Computed values

monoclinic ZrO2 (space group P21/c), Ca on Zr's site next to F on O's site, charge 0, spin 1/2, on the O site with 3 Zr at a mean 2.09 Å, about C1 symmetry, nucleus: Zr with 7 O at 1.99 to 2.35 Å, 2.14 Å from the atom with the most spin by DD-PBE0 on HSE06 geometries (remark: this charge is never the stable one; the isotropic part is numerically unsure by about 3 MHz; the isotropic part lacks core polarization) → ⁹¹Zr isotropic hyperfine coupling constant 13.0 MHz
ordered Hf0.5Zr0.5O2 (space group Pc), complex of Ta incorporated on the Hf sublattice and La incorporated on the Zr sublattice, polar orthorhombic phase, Hf and Zr in alternate (001) planes, charge -1, spin 1/2, about C1 symmetry, nucleus: Zr with 7 O at 2.04 to 2.26 Å, 3.45 Å from the atom with the most spin by DD-PBE0 on HSE06 geometries (remark: hardly checked against measurements for such a metal; the isotropic part is numerically unsure by about 3 MHz; the isotropic part lacks core polarization) → ⁹¹Zr isotropic hyperfine coupling constant -6.86 MHz